DFT results

At the r2SCAN+D3(BJ)-ATM level, Au1 Hf3 N1 (space group Pm-3m) (+2% isotropic strain within the (110) plane) shows a volume per atom of 17 Å³ per atom.